Simulation summary

formula; space group; functional; remark; energy of mixing from Ga3Al5Sb8 and Ga3Al5As8 in the Cm structure [meV/atom]
Ga3Al5Sb7As; P1; HSE06; doubtful: it includes the strain energy of another functional's geometry; 15.21